DFT results

r²SCAN+rVV10 run on rhombohedral AlBiO3, Pd_Al defect, substituted fraction x = 1/8 (remark: doubtful: it includes the strain energy of another functional's geometry) finished: substitution energy = 8.35 eV
MS-B86bl run on chalcopyrite ZnGeP2 [I-42d], Au substituting for Ge, 1 in 8 (remark: doubtful: it includes the strain energy of another functional's geometry) finished: substitution energy = 2.01 eV